{"formula": "gaseous BCl(OH)2", "case": "name: chlorodihydroxyborane", "xc": "ωB97M-V//ωB97X-D3(BJ)", "remark": "not checked against measurements", "vertical ionisation energy (VIE) [eV]": 12.07, "adiabatic ionisation energy [eV]": 11.38}
{"formula": "gaseous SiBrI2", "case": "name: bromodiiodosilyl radical", "xc": "ωB97M-V//ωB97X-D3(BJ)", "adiabatic ionisation energy [eV]": 7.31}
{"formula": "amorphous Ga-Zn oxide (Ga:Zn = 1:2)", "case": "Ga atom (bonded to 5 O; 2.43 Å from the defect) at interstitial H (charge -1; as a hydroxyl; nearest metals Ga at 2.4 Å, Zn at 2.5 Å, Zn at 2.5 Å, Zn at 2.6 Å and Zn at 3.0 Å)", "xc": "r2SCAN", "remark": "such values missed their lab check; a learned potential made the glass; it may ionize in a larger cell; metals trap two of the electrons, and in HSE06 such forms are almost never as stable as charge +1", "⁷¹Ga quadrupolar coupling constant C_Q [MHz]": -26.9, "asymmetry ηQ of the quadrupole coupling tensor": 0.29}
{"formula": "slab of Al0.25Ga0.75N with Si3N4-covered polar faces", "case": "mean line of the regular N atoms inside the amorphous Si3N4 in a stack", "xc": "r2SCAN ΔSCF on HSE06 geometries", "remark": "one small model of the interface; includes this model's interface dipole", "N 1s CEBE relative to Ev of Al0.25Ga0.75N, calibrated using a single measured line [eV]": 395.67}
{"formula": "amorphous oxide with a metal composition of In:Ga:Zn = 2:1:2", "case": "Zn atom (bonded to 4 O; 3.74 Å from the defect) at interstitial H (charge -1; as a hydroxyl; nearest metals Ga at 2.5 Å, Ga at 2.6 Å, Zn at 2.7 Å, Zn at 2.7 Å and Zn at 3.0 Å)", "xc": "r2SCAN", "remark": "such values missed their lab check; a learned potential made the glass; it may ionize in a larger cell; metals trap two of the electrons, and in HSE06 such forms are almost never as stable as charge +1; includes a lasting rearrangement of the glass", "zinc-67 quadrupolar coupling C_Q [MHz]": -17.0, "asymmetry ηQ of the quadrupole coupling tensor": 0.52}
{"formula": "gas-phase reaction Zr(NMe2)(OMe)3 → ZrH(OMe)3 + MeN=CH2", "xc": "ωB97M(2)//PBE0-D3(BJ)", "remark": "not checked against measurements", "ΔH_298K for the reaction [kJ/mol]": 186.3}
{"formula": "Si–O scission by HF(aq) + H3O⁺(aq) in borosilicate glass modeled as the SiF3–OB(OH)2 cluster", "case": "with 3 extra water molecules treated explicitly, 1 mol L⁻¹ preassembled etchant, via an associative pathway", "xc": "ωB97M-V/C-PCM//B3LYP-D4", "remark": "this method missed its lab check; a structure keeps a stray imaginary mode", "relative Gibbs energy of TS2 (Si-O formation and H transfer, 25 °C, separated reactants = 0) [kJ/mol]": 43.1}
{"formula": "loss of one H atom from adsorbed CH2NH to the Al/Ni-terminated NiAl(110) surface, leaving CHNH* and H*", "xc": "r2SCAN+rVV10//rev-vdW-DF2", "remark": "not checked against measurements", "reaction energy at infinite separation of the adsorbed species [eV]": -0.24}
{"formula": "amorphous TiO2 with 4.1 OH/nm²", "case": "reaction O-H* + Ti(NMe2)4 → O-Ti(NMe2)3* + HNMe2 (Ti(NMe2)4 = tetrakis(dimethylamido)titanium) at a full inhibitor layer of aniline (bound by aniline + OH* → C6H6N* + H2O; 2.7 per nm²), less one molecule per cell,, surface cell area 1.46 nm²", "xc": "r2SCAN+rVV10", "remark": "one patch of a glass that a learned potential made", "Bader atomic charge of the H atom taking part in the reaction, at the transition state [e]": 0.60, "Bader atomic charge of the Ti atom taking part in the reaction, at the transition state [e]": 2.15, "Bader atomic charge of the N atom taking part in the reaction, at the transition state [e]": -1.21}
{"formula": "SrHfO3 (perovskite, 8 f.u. cell, 1 Y in place of Hf, 1 F in place of O)", "case": "most stable configuration found, fully relaxed cell, P1 symmetry", "xc": "DD-PBE0 on r2SCAN+rVV10 geometries", "remark": "not checked against measurements", "theoretical electronic band gap [eV]": 6.27}
{"formula": "Si (silicon)", "sg": "Fd-3m, #227", "case": "uniaxial tension along [100] superimposed on a constant hydrostatic tensile stress of 2 GPa, other stress components relaxed, stress and strain relative to the hydrostatic state", "xc": "r2SCAN", "enthalpy change ΔH at a tensile strain of 30% [meV atom⁻¹]": 665.4, "enthalpy change ΔH at a tensile strain of 32.5% [meV atom⁻¹]": 747.6}
{"formula": "process RuF4(g) + e⁻ → RuF3(g) + F⁺(g) + 2e⁻", "xc": "B2GP-PLYP-D3(BJ)//ωB97X-D3(BJ)", "remark": "not checked against measurements", "thermochemical reaction threshold ΔE(0 K) [eV]": 20.81}
{"formula": "amorphous Si3N4 surface with 4.3 NH2 nm⁻² and 4.3 NH nm⁻²", "case": "reaction MoF6 → MoF5* + F* at a full inhibitor layer of acetic acid (bound by AcOH + NH2* → C2H3O2* + NH3; 4.3 per nm²), less one molecule per cell,, surface cell area 1.16 nm², p = 10 Pa", "xc": "transition-state theory on HSE06-D3(BJ)//r2SCAN+rVV10", "remark": "not checked against measurements; its edge-sharing tetrahedra may be unusually reactive; one patch of a glass that a learned potential made; the slab has a lower form; with estimated vibrations", "Arrhenius parameter Ea for the rate constant from the adsorbed state at 400 °C [eV]": 0.60, "log k (base 10, k in s⁻¹) for the surface reaction from the adsorbed state at 400 °C": 8.2, "log10 of the backward rate constant (s⁻¹) at 400 °C": 5.3, "log10 of the site-normalized forward reaction rate in s⁻¹ at 400 °C, treating the reaction as irreversible": 0.1}
{"formula": "hydrogenated amorphous SiC with 42 atomic percent hydrogen (simulated as Si40C44H60)", "case": "reaction Si-Si + H2 → Si-H + H-Si of one molecule with one Si-Si bond, at one 2.49 Å bond picked for a low product, with the attacked Si bonded to 3 C and 1 Si, and the leaving Si to 1 H, 2 C and 1 Si at angles of 96°, 107° and 119° to the bond, at the transition state", "xc": "r2SCAN+rVV10", "remark": "the glass is a bond-switching model; other bonds change too", "partial-Hessian imaginary frequency (remaining host atoms fixed) [cm^-1]": 1110, "distance of the leaving Si from the Si under attack [Å]": 2.81, "Si–H distance (attacked atom to the molecule's attacking atom) [Å]": 1.66, "distance d(H–H) between the molecule's attacking atom and the atom being transferred [Å]": 1.05, "interatomic distance between the departing Si and the migrating H [Å]": 1.89}
{"formula": "non-crystalline InGaZnO4", "case": "Zn atom (neighbours O at 1.91, 1.98, 1.98 and 2.09 Å; nearest metal Zn at 2.98 Å; 2.79 Å from the defect) at interstitial H (charge +1; as a hydroxyl; nearest metals In at 2.4 Å, In at 2.7 Å, Zn at 2.8 Å, Ga at 2.8 Å and In at 2.9 Å)", "xc": "r2SCAN", "remark": "such values missed their lab check; a learned potential made the glass", "zinc-67 quadrupolar coupling C_Q [MHz]": -24.7, "asymmetry ηQ of the quadrupole coupling tensor": 0.40}
{"formula": "gas-phase dissociative ionization e⁻ + SiH2Ph → SiH2⁺ + Ph + 2 e⁻", "xc": "ωB97M-V//ωB97X-D3(BJ)", "remark": "not checked against measurements", "thermochemical reaction threshold ΔE(0 K) [eV]": 12.20}
{"formula": "an isolated pair of neutral Cl and Rh atoms", "case": "lowest electronic state found, classical scattering by the repulsive part of the potential, by centre-of-mass energy", "xc": "scalar-relativistic Hartree-Fock", "remark": "not checked against measurements", "transport cross section at 100 eV [Å²]": 3.78, "transport cross section at 300 eV [Å²]": 2.36, "transport cross section at 1000 eV [Å²]": 1.25, "transport cross section at 3000 eV [Å²]": 0.609}
{"formula": "AlN (wurtzite), Mg content 16.7% and Si content 16.7% of cation sites", "case": "(0001) film, equibiaxial strain -2%, one SQS realization (Al32Mg8Si8N48), single polarization domain", "xc": "r2SCAN+rVV10", "remark": "not checked against measurements", "elastic stiffness constant C11 [GPa]": 413, "elastic stiffness constant C12 [GPa]": 163, "elastic stiffness constant C13 [GPa]": 108, "elastic stiffness constant C33 [GPa]": 402, "elastic stiffness constant C44 [GPa]": 105}
{"formula": "amorphous oxide with a metal composition of In:Ga:Zn = 1:1:2", "case": "Ga atom (bonded to 4 O; 3.79 Å from the defect) at an O vacancy (charge +2; the missing O was bonded to 1 In, 1 Ga and 2 Zn; nearest metals Zn at 2.4 Å, In at 2.5 Å, Zn at 2.7 Å, Zn at 2.9 Å and Ga at 3.0 Å)", "xc": "r2SCAN", "remark": "such values missed their lab check; a learned potential made the glass; includes a lasting rearrangement of the glass", "⁷¹Ga quadrupolar coupling constant C_Q [MHz]": -10.8, "asymmetry ηQ of the quadrupole coupling tensor": 0.67}
{"formula": "amorphous HfO2 between TiN(001) electrodes with 5.2 more O per nm²", "case": "N atom (bonded to 5 Ti at 2.07 to 2.18 Å; 2.7 Å from the defect's centre; in the electrode's outer plane) at Ti on Hf's site (2.6 Å into the amorphous HfO2 from the electrode's outer plane) in a stack", "xc": "PBEsol ΔSCF on r2SCAN geometries", "remark": "atoms' shifts narrowly missed their lab check; one small model of the interface; the stack has a lower, rebuilt form", "nitrogen 1s photoelectron binding energy Eb below the Fermi level, calibrated to one experimental reference line [eV]": 396.75, "N 1s CLS vs. the average BE in the defect-free electrode interior [eV]": -0.75, "nitrogen 1s chemical shift excluding final-state screening, referred to the average photoemission line inside the electrode when the defect is not present [eV]": -0.59, "final-state contribution to the N 1s core-level shift relative to the mean line inside the electrode without the defect [eV]": -0.16}
{"formula": "breakdown of CNH2 already adsorbed on Si-terminated TaSi2(10-12) into NH2* and adsorbed C", "xc": "rev-vdW-DF2", "remark": "not checked against measurements; the surface itself rearranges", "reaction energy at infinite separation of the adsorbed species [eV]": -0.48}
{"formula": "the gas-phase reaction Zn(NMe2)(OiPr) → Zn(NMe2) + OiPr", "xc": "a collision-limit estimate on CCSD(T)//PBE0-D3(BJ)", "remark": "not checked against measurements", "log₁₀ of the upper-bound high-pressure-limit rate coefficient in s⁻¹ at 200 °C": -23.5, "log₁₀ of the upper-bound high-pressure-limit rate coefficient in s⁻¹ at 300 °C": -16.0, "log₁₀ of the upper-bound high-pressure-limit rate coefficient in s⁻¹ at 400 °C": -10.7}
{"formula": "2H-molybdenum(IV) sulfide", "sg": "P63/mmc, #194", "case": "B interstitial", "xc": "HSE06", "remark": "a lower state may be missing; this method missed its lab check", "(+1/-1) charge transition level above the VBM [eV]": 0.54, "(+1/-1) charge transition level below the CBM [eV]": 0.91}
{"formula": "Ru substitutional at the W site of freestanding single-layer 2H-WSe2", "xc": "r2SCAN+rVV10", "q at EF = E_VBM + Eg/2 [e]": 0.00}
{"formula": "adsorbate-free Ir (111) facet", "case": "Cl atom (in BCl2; bonded to B) of reacted BCl3 (split into BCl2 (on Ir) and Cl (on Ir)), θ = 0.98 nm⁻²", "xc": "PBEsol ΔSCF on r2SCAN+rVV10 geometries", "remark": "its lab check passed, but had no case like this; other products may be lower", "binding energy of the Cl 2p3/2 photoemission line (zero at the Fermi level, calibrated using one measured line) [eV]": 199.18}
{"formula": "TiO2:Ca,H (rutile, 1 Ca_Ti + 2 H_i in 16 f.u.)", "case": "lowest-energy configuration found, relaxed to zero stress, space group P1, ideal rutile axes with a ≤ b, single domain at 0 K and constant strain", "xc": "r2SCAN+rVV10 with PBEsol's Born charges and ε∞", "remark": "this method missed its lab check; the rutile cell can't hold a distortion that may lower it; undoped rutile TiO2 comes out much too soft", "average static dielectric constant": 122, "static dielectric constant along a": 108, "static εr along b": 98.2, "c-axis static κ": 158}
{"formula": "zincblende boron nitride", "case": "Sb atom occupying a B lattice site, defect charge +2, conc. 1E20 cm-3, temp. 300 K, relaxation-time approx., w/o free-carrier scattering", "xc": "r2SCAN + T-matrix and Boltzmann transport", "remark": "this method missed its lab check on dopants that give free carriers; the defect's scattering is probably a little low", "frequency at which the cumulative κL reaches 50% of its total [THz]": 12, "MFP at the 50% point of the phonon thermal conductivity accumulation function [nm]": 80}
{"formula": "α-quartz SiO2", "sg": "P3221", "case": "P on O's site, net spin 0 μB at charge +5 and 1 μB at charge +4", "xc": "HSE06", "remark": "it has rearranged away from the named sites; an unsure charge correction; one vibration describes it poorly; such values missed their lab check", "Huang-Rhys parameter for charge state +5, from the relaxed geometry of charge state +4": 39, "effective vibrational energy ħΩ of the charge +5 state along the +5/+4 configuration coordinate [meV]": 40, "Huang-Rhys parameter for charge state +4, from the relaxed geometry of charge state +5": 120, "effective vibrational energy ħΩ of the charge +4 state along the +5/+4 configuration coordinate [meV]": 23, "emission FWHM at 0 K for electron capture in charge state +5 [eV]": 0.67}
{"formula": "N on O's site with added F near the interface of amorphous Al2O3 on amorphous InGaZnO4", "case": "2.5 Å into the amorphous InGaZnO4 from interface 1", "xc": "HSE06", "remark": "one site in one model; includes a wider rearrangement of the stack; its depth differs with its charge; not checked against measurements", "binding energy (positive if bound) relative to interstitial F 6.3 Å into the amorphous InGaZnO4, Fermi level at the VBM of amorphous InGaZnO4 [eV]": -2.29, "binding energy (positive if bound) relative to interstitial F 6.3 Å into the amorphous InGaZnO4, Fermi level at mid-gap of amorphous InGaZnO4 [eV]": 0.46}
{"formula": "F-43m SiGe with [Tl_Si] = 1.5×10²¹ cm⁻³ (6.25% of Si sites)", "case": "non-SOC calculation, ordered alloy host at its undoped r2SCAN lattice constants, periodic neutral impurity array", "xc": "r2SCAN", "remark": "not checked against measurements", "scattering potential of the dopant for valence band holes (product of cell volume and r.m.s. matrix element, wave vector change 0.80 Å⁻¹, 0.36 eV from the band edge) [eV Å³]": 160}
{"formula": "isolated neutral Ti–Ru atom pair", "case": "zero of energy at infinitely separated atoms, lowest electronic state obtained", "xc": "scalar-relativistic r2SCAN", "remark": "not checked against measurements; r2SCAN's free Ti atom has a configuration that isn't the lowest in CCSD(T)", "interaction energy ΔE_int at 1.5 Å [eV]": -0.453, "interaction energy ΔE_int at 1.6 Å [eV]": -3.277}
{"formula": "alpha-Al2O3", "sg": "R-3c", "case": "C on Al's site next to F on O's site, charge 0, C1 symmetry, local vibrational mode: the 2nd highest of 2", "xc": "RPBE at r2SCAN's lattice", "remark": "its lab check passed, but had no case like this; may lie within the host's longitudinal optical band", "mode frequency (harmonic) [cm^-1]": 883}